Calculated properties

According to DFT-HSE06, Ba on the Hf site next to an interstitial Cu atom (Ba_Hf–Cu_i) in monoclinic HfO2 (in its lowest form at each charge) (remark: not checked against measurements) has a transition level above the valence band top at a hydrostatic volume change of -1.5% (-1/-3) of 5.244 eV, a transition level above the valence band top at a hydrostatic volume change of +1.5% (-1/-3) of 5.098 eV, a transition level above the valence band top at +2% biaxial strain in the (001) plane (-1/-3) of 5.017 eV, a transition level above the valence band top at -1% strain under uniaxial stress along [100] (-1/-3) of 5.249 eV and a transition level above the valence band top at +1% strain under uniaxial stress along [100] (-1/-3) of 5.075 eV.